Computed values

Compound & Method & Remark & Thermochemical threshold energy at 0 K [eV] \\
\hline
the gas-phase dissociative ionization e⁻ + ZrCl2(OMe) → ZrCl2 + OCH3⁺ (rearranged) + 2 e⁻ & CCSD(T)//ωB97X-D3(BJ) & not checked against measurements & 12.55 \\